Computed values

At the r2SCAN meta-GGA level, U3Np2P2 (space group C2/m) shows a states at the Fermi level per eV per atom of its element (U 6d) of 0.24, a states at the Fermi level per eV per atom of its element (U 5f) of 0.84, a states at the Fermi level per eV per atom of its element (Np 6d) of 0.10, a states at the Fermi level per eV per atom of its element (Np 5f) of 0.98 and a states at the Fermi level per eV per atom of its element (P 3p) of 0.055.
At the r2SCAN meta-GGA level, B2 Ru3 Sm1 (space group P6/mmm, No. 191) shows a states at the Fermi level per eV per atom of its element (Sm 5d) of 0.17, a states at the Fermi level per eV per atom of its element (Ru 4d) of 1.00 and a states at the Fermi level per eV per atom of its element (B 2p) of 0.13.
According to r2SCAN meta-GGA, Mn1 Nb1 Ta1 (space group I4mm, No. 107) has a states at the Fermi level per eV per atom of its element (Ta 5d) of 0.27, a states at the Fermi level per eV per atom of its element (Nb 4d) of 0.34 and a states at the Fermi level per eV per atom of its element (Mn 3d) of 0.33.
According to r2SCAN meta-GGA, Ag2 Al3 Zn3 (space group C2/m, No. 12) has a states at the Fermi level per eV per atom of its element (Ag 4d) of 0.058, a states at the Fermi level per eV per atom of its element (Zn 3d) of 0.008 and a states at the Fermi level per eV per atom of its element (Al 3p) of 0.29.
According to r2SCAN meta-GGA, Al3 Ir1 Rh2 Zr3 (space group P$\bar{6}$2m, No. 189) has a states at the Fermi level per eV per atom of its element (Zr 4d) of 0.72, a states at the Fermi level per eV per atom of its element (Rh 4d) of 0.38, a states at the Fermi level per eV per atom of its element (Ir 5d) of 0.46 and a states at the Fermi level per eV per atom of its element (Al 3p) of 0.49.
At the r2SCAN meta-GGA level, Al1 Ga3 Pt4 Y2 (space group P$\bar{4}$m2, No. 115) shows a states at the Fermi level per eV per atom of its element (Y 4d) of 0.87, a states at the Fermi level per eV per atom of its element (Pt 5d) of 0.26, a states at the Fermi level per eV per atom of its element (Ga 4s) of 0.035, a states at the Fermi level per eV per atom of its element (Ga 4p) of 0.51 and a states at the Fermi level per eV per atom of its element (Al 3p) of 0.72.
According to r2SCAN meta-GGA, Fe1 Ge1 Sc1 (space group P4/nmm, No. 129) has a states at the Fermi level per eV per atom of its element (Sc 3d) of 0.82, a states at the Fermi level per eV per atom of its element (Fe 3d) of 0.56, a states at the Fermi level per eV per atom of its element (Ge 4s) of 0.004 and a states at the Fermi level per eV per atom of its element (Ge 4p) of 0.11.
At the r²SCAN+rVV10 level, Se1 Te1 Ti1 (space group P2$_1$/m, No. 11) shows a states at the Fermi level per eV per atom of its element (Ti 3d) of 0.59, a states at the Fermi level per eV per atom of its element (Te 5s) of 0.005, a states at the Fermi level per eV per atom of its element (Te 5p) of 0.12 and a states at the Fermi level per eV per atom of its element (Se 4p) of 0.078.
At the r2SCAN meta-GGA level, Cu2 Sr1 Zn3 (space group Cmcm, No. 63) shows a states at the Fermi level per eV per atom of its element (Sr 4d) of 0.73, a states at the Fermi level per eV per atom of its element (Cu 3d) of 0.083 and a states at the Fermi level per eV per atom of its element (Zn 3d) of 0.008.
At the r2SCAN meta-GGA level, Pt3 Ti1 (space group Pmmn, No. 59) shows a states at the Fermi level per eV per atom of its element (Ti 3d) of 0.36 and a states at the Fermi level per eV per atom of its element (Pt 5d) of 0.30.
At the r2SCAN meta-GGA level, Ca2 La1 S3 (space group Immm, No. 71) shows a states at the Fermi level per eV per atom of its element (Ca 3d) of 0.28, a states at the Fermi level per eV per atom of its element (La 5d) of 1.00, a states at the Fermi level per eV per atom of its element (La 4f) of 0.11 and a states at the Fermi level per eV per atom of its element (S 3p) of 0.042.
According to r2SCAN meta-GGA, Ba2 Ca1 Pd2 (space group Immm, No. 71) has a states at the Fermi level per eV per atom of its element (Ba 5d) of 0.68, a states at the Fermi level per eV per atom of its element (Ca 3d) of 0.32 and a states at the Fermi level per eV per atom of its element (Pd 4d) of 0.12.
According to r2SCAN meta-GGA, Ag1 Ga2 Mg1 (space group P4/mmm, No. 123) has a states at the Fermi level per eV per atom of its element (Ag 4d) of 0.064, a states at the Fermi level per eV per atom of its element (Ga 4s) of 0.098 and a states at the Fermi level per eV per atom of its element (Ga 4p) of 0.37.
At the r2SCAN meta-GGA level, As3 Ca3 Rh2 (space group Cmcm, No. 63) shows a states at the Fermi level per eV per atom of its element (Ca 3d) of 0.26, a states at the Fermi level per eV per atom of its element (Rh 4d) of 0.76, a states at the Fermi level per eV per atom of its element (As 4s) of 0.024 and a states at the Fermi level per eV per atom of its element (As 4p) of 0.39.
At the r2SCAN meta-GGA level, Co12 Pt17 (space group I$\bar{4}$3m, No. 217) shows a states at the Fermi level per eV per atom of its element (Co 3d) of 0.88 and a states at the Fermi level per eV per atom of its element (Pt 5d) of 0.44.
According to r²SCAN+rVV10, La1 Sb2 Sc1 (space group R$\bar{3}$m, No. 166) has a states at the Fermi level per eV per atom of its element (La 5d) of 0.16, a states at the Fermi level per eV per atom of its element (La 4f) of 0.033, a states at the Fermi level per eV per atom of its element (Sc 3d) of 0.13, a states at the Fermi level per eV per atom of its element (Sb 5s) of 0.001 and a states at the Fermi level per eV per atom of its element (Sb 5p) of 0.093.